GGA-PBEsol predicts that tetragonal ZrTiCo2As2 (zirconium titanium cobalt arsenide) [P-4m2] has a bulk modulus B of 173 GPa.

r²SCAN gives monoclinic CaCrF5 (calcium chromium fluoride) [C2/c] a magnetization M of 0.00 Bohr magnetons per atom.